First-principles data

LDA predicts that the Hf_Cd defect in zincblende CdTe (site fraction 1/16) (remark: doubtful) has a substitution energy E_sub of 1.67 eV.
r2SCAN+SOC predicts that the Cl_Se defect in a sheet of PtSSe (site fraction 1/12) (remark: doubtful: it includes the strain energy of another functional's geometry) has a substitution energy E_sub of 0.77 eV.
r2SCAN+D3(BJ)-ATM gives the Na_Mg defect in ZrMg2O4 in I41/amd (site fraction 1/8) (remark: doubtful: it includes the strain energy of another functional's geometry) a substitution energy E_sub of 4.97 eV.
PBEsol predicts that a substitutional vanadium impurity at the Ti site in MoTi2Zr in P4/mmm (site fraction 1/16) has a substitution energy E_sub of 0.15 eV.
PBEsol predicts that the Ca_Au defect in L12 Cu3Au in Pm-3m (site fraction 1/8) has a substitution energy E_sub of 1.03 eV.
PBEsol gives the Si_Al defect in Al2Ru3B2 in Cmmm (site fraction 1/10) a substitution energy E_sub of 0.33 eV.
r2SCAN gives the Sn_In defect (next to 2 P and 2 Sb) in Ga3In2P2Sb3 in Cm (site fraction 1/6) (remark: doubtful) a substitution energy E_sub of 0.97 eV.
PET-OMat-S (machine-learned potential) gives Zr substituting for Cd in wurtzite CdS in P63mc (1 in 18) a substitution energy E_sub of -0.34 eV.
SCAN gives the Si_C defect in Ti2Hf2CN3 in P4/mmm (site fraction 1/4) (remark: doubtful: it includes the strain energy of another functional's geometry) a substitution energy E_sub of 4.02 eV.
r2SCAN+rVV10 gives Fe substituting for Li in ilmenite-type LiNbO3 in R-3 (1 in 8) (remark: doubtful: the run may have ended in a false, metastable or unconverged electronic or spin state) a substitution energy E_sub of 3.44 eV.
HSE06 predicts that the Sr_La defect in LaCs3I6 in P42/m (site fraction 1/4) (remark: doubtful: it includes the strain energy of another functional's geometry) has a substitution energy E_sub of 2.73 eV.
HSE06 gives the Cl_Te defect (site 2 of 4) in ZnHg2STe2 in Cm (site fraction 1/12) (remark: doubtful: it includes the strain energy of another functional's geometry) a substitution energy E_sub of -0.45 eV.